Computed values

According to r²SCAN, Zr8SeS3 in Imm2 has a V/N of 20.8 Å^3/atom.

According to AM05, HfRhCuSi2 in I-4m2 has a V/N of 14.3 Å^3/atom.